DFT results

According to r2SCAN+rVV10, CoAlCrS4 [P3m1] has a formation energy of -0.90 eV/atom.

At the PET-OMAD level, antiperovskite InNi3N shows a rise of pressure for each kelvin at fixed volume and 300 K by a learned potential of 6.45 MPa/K.

At the DFT (PBE) level, hexagonal Ga2NiCa3Ge3 [P-62m] shows a magnetic moment of 0.00 μB/atom.

At the DFT (PBEsol) level, tetragonal Sn2CdCa [P4/mmm] (wavelength: 532, thickness: 10) shows a chroma C* of 3, a share of sunlight that a flat surface absorbs of 21 %, a transmittance of daylight through a film 10 nm thick of 26 %, a width of the hyperbolic range of photon energy of 0.00 eV and a contrast of the reflectance between polarisations at 532 nm of 15 points.

At the DFT (r2SCAN) level, hexagonal Be2Li4GeSi [P-6m2] shows a logarithmic mean energy of the phonons that couple in r2SCAN of 40.7 meV and a product of λ and the phonons' mean square energy in r2SCAN of 609 meV².

At the hybrid DFT (HSE06) level, BaLaInTe3 [Imm2] shows a magnetic moment of 0.00 μB/atom.

According to hybrid DFT (HSE06), orthorhombic GeAsSe [Amm2] has a calculated band gap of 0.87 eV.

At the DFT (r2SCAN) level, tetragonal TiLi2GeB2O8 [I-4] shows a magnetic moment of 0.00 μB/atom.